{"formula": "a Ga dangling bond (backed by three N) with Ge in place of the Ga near the interface of Si3N4 on the polar faces of GaN", "case": "0.6 Å into the GaN from interface 1, the Ga face, (0001), of GaN against Si3N4", "xc": "r2SCAN", "remark": "one site in one model; the same calculation in HSE06 missed its lab check", "transition level above valence band of GaN (+2/+1) [eV]": 0.45, "transition level above valence band of GaN (+1/0) [eV]": 0.93}